Calculated properties

amorphous SiO2 with 4.1 OH per nm², etch step (*O)3SiF + HCOOH(g) → (*O)2SiF(OCHO) + *OH (HCOOH breaking the Si-O back bond), at the Si that starts bonded to F at 1.59, O at 1.60, O at 1.61 and O at 1.63 Å, whose 1.63 Å bond breaks, 1.45 nm² cell by transition-state theory on r²SCAN+rVV10 (remark: this method missed its lab check on barriers; one patch of a glass that a learned potential made; one site of one small amorphous model; the reference surface relaxed to a lower form; the surface is metastable, as it has a lower form) -> log10 of the elementary-step rate per free surface site in s⁻¹ from the gas at p = 1 Torr and T = 250 °C -2.8, log10 of the elementary-step rate per free surface site in s⁻¹ from the gas at p = 1 Torr and T = 600 °C -1.5, log10 k (k in s⁻¹, reaction from the adsorbed state, 25 °C) -6.9, log10 k (k in s⁻¹, reaction from the adsorbed state, 250 °C) 1.1, log10 k (k in s⁻¹, reaction from the adsorbed state, 600 °C) 5.3
(2×1) Si(100) with one hydrogen atom chemisorbed on each atom of the surface dimers, etch step (*Si)2(*SiH)SiF + HF(g) → (*Si)2SiF2 + *SiH2 (HF breaking the Si-Si dimer bond; biaxially strained by +2%), 1.23 nm² cell by transition-state theory on r²SCAN+rVV10 (remark: this method missed its lab check on barriers) -> log10 of the elementary-step rate per free surface site in s⁻¹ from the gas at p = 1 Torr and T = 25 °C -14.1, log10 of the elementary-step rate per free surface site in s⁻¹ from the gas at p = 1 Torr and T = 250 °C -6.7, log10 of the elementary-step rate per free surface site in s⁻¹ from the gas at p = 1 Torr and T = 600 °C -2.6, log10 k (k in s⁻¹, reaction from the adsorbed state, 25 °C) -10.7, log10 k (k in s⁻¹, reaction from the adsorbed state, 250 °C) -0.8, log10 k (k in s⁻¹, reaction from the adsorbed state, 600 °C) 4.5